Computed values

Crystal  Functional  Remark  Reaction energy for dissociation at 0 K [eV]
gas-phase dissociation BMeBr2⁺ → BBr2⁺ + CH3  ωB97M-V//ωB97X-D3(BJ)  not checked against measurements  1.50